At the r2SCAN level, HfMg2O4 (space group C2/m) (at 300 K) shows a median phonon MFP for thermal transport of 110 nm, a thermal-conductivity-weighted median phonon group velocity of 3.5 km s⁻¹ and a median lifetime of heat-carrying phonons of 29 ps. According to r²SCAN+rVV10 and r²SCAN, ZrW2O8 (zirconium tungstate) (space group P-3m1) has a Froehlich coupling parameter of the electron polaron of 2.33, a binding energy of the electron polaron of 177 meV, an electron-polaron mass m_pol of 1.5 m₀, a Fröhlich polaron coupling constant for holes of 4.80, a polaron binding energy E_p (holes) of 383 meV and an effective longitudinal optical phonon frequency of 74 meV. At the r2SCAN level, Cd2Sb2O7 (cadmium pyroantimonate) (space group Fd-3m) (at 600 K) shows a median phonon MFP for thermal transport of 22 nm, a thermal-conductivity-weighted median phonon group velocity of 2.9 km s⁻¹ and a median lifetime of heat-carrying phonons of 7.9 ps. According to r²SCAN + SOC, GaInZnTe2Se2 (space group P1) has an intrinsic S at 900 K of -508 μV K⁻¹. At the HSE06 + SOC level, holes in Sr3CrN3 (space group P63/m) shows an absolute Seebeck coefficient S(T = 300 K) at doping level N = 1e+18 cm⁻³ of -6 μV K⁻¹, an absolute Seebeck coefficient S(T = 300 K) at doping level N = 1e+19 cm⁻³ of -6 μV K⁻¹, an absolute Seebeck coefficient S(T = 300 K) at doping level N = 1e+20 cm⁻³ of -7 μV K⁻¹ and an absolute Seebeck coefficient S(T = 300 K) at doping level N = 1e+21 cm⁻³ of 1 μV K⁻¹. At the r2SCAN level, Mg7Ba6F26 (space group Immm) (at 300 K) shows a frequency below which phonons contribute 50% of κ_L in 100 nm grains of 75 1/cm and a frequency below which phonons contribute 90% of κ_L in 100 nm grains of 352 1/cm. At the HSE06 level, the Ti 2p3/2 core level of pyrochlore Lu2Ti2O7 (space group Fd-3m) shows a core-electron binding energy (CEBE) measured from the VB top of 455.43 eV. At the PBEsol level, GdScO3 (space group Pnma) shows an ω_LO,max of 664 1/cm.